DFT results

- Sc_Ni defect 4.3 Å beneath the Al-terminated (100) surface of NiAl: BEEF-vdW on rescaled rev-vdW-DF2 geometries (remark: the same calculation in rev-vdW-DF2 missed its lab check on pure metals; the clean slab may be magnetic) substitution energy of Sc for Ni relative to solid Sc and ferromagnetic bulk Ni 2.06 eV
- O-precovered Ru(0001) (0.25 ML, hcp sites, 2×2), surface Ru atom (bonded to 9 Ru, and to F of the adsorbate; 1.2 Å below the adsorbate-free surface's top heavy atom; one of 4 alike) beside the adsorbed product of the step WF6 → WF5* + F*, coverage 0.99 per nm²: PBEsol ΔSCF on r2SCAN+rVV10 geometries (remark: its lab check passed, but had no case like this; the product may have lower forms) Ru 3d5/2 BE (vs. EF, one-point calibration to experiment) 279.77 eV, Ru 3d5/2 binding energy shift relative to the substrate peak -0.23 eV